Task: estimate the RPBE result for diffusion of the N self-interstitial along the Σ5 (001) twist grain boundary in rock-salt TiN (remark: not checked against measurements).
Answer: segregation energy of the defect from the TiN lattice interior (negative = trapped at the boundary) -5.13 eV